Calculated properties

| crystal | case | method | remark | stable charge state with the Fermi level at the VBM of monoclinic HfO2 [e] | lowest-formation-energy charge state for E_F at the conduction band edge of m-HfO2 [e] |
|---|---|---|---|---|---|
| an O vacancy near the interface of monoclinic HfO2(001) on amorphous SiO2 | 2.0 Å into the amorphous SiO2 from interface 1 | HSE06 | one site in one model; shallow levels aren't counted; a nearby site is lower; a lower state of another sort isn't counted | 2 | 0.00 |